Calculated properties

1. CrF3 (Pnma): r²SCAN+U energy of formation -3.0 eV/atom; vs measured: CrF3 (R-3c): formation enthalpy -1113.9 kJ/mol (298 K)